{"formula": "InGa2As2Sb", "sg": "I-4m2", "xc": "PET-OMat-S (machine-learned potential)", "lowest optical-branch frequency at the BZ center (negative for an imaginary mode) [cm-1]": 54.13}
{"formula": "SnPd2Ag", "sg": "R3m", "xc": "SevenNet-l3i5 (machine-learned potential)", "lowest optical-branch frequency at the BZ center (negative for an imaginary mode) [cm-1]": 38.67}